Simulation summary

| formula | space group | functional | result |
|---|---|---|---|
| Ba2VS4 | P2_1/m | r²SCAN+rVV10 | mass per unit volume 3.98 g/cm^3; energy above the lowest-energy combination of other phases 17 meV atom⁻¹; atomisation energy per atom 4.99 eV atom⁻¹ |
| In4Sb3P | P-43m | r²SCAN+rVV10 | average volume per atom 32.2 Å³ per atom |
| PbSi3O8 | P3221 | r2SCAN | mass per unit volume 4.16 g/cm^3; energy above the lowest-energy combination of other phases 118 meV atom⁻¹; atomisation energy per atom 5.69 eV atom⁻¹ |
| LaCu2In2 | C2/m | PBEsol | G-modulus 22 GPa; tensile modulus 62 GPa |